When a WHfO$_{4}$(010) slab (Cmmm) (3.5 Å film) is calculated with PBEsol, the surface energy σ is 1.23 J/m2.
We ran r²SCAN on a neutral Ga vacancy (site 1 of 2) in ScZrGa2Ge2 (Amm2) (36-atom cell, from the pure elements) and found that its formation energy E$_{f}$ is 0.80 eV.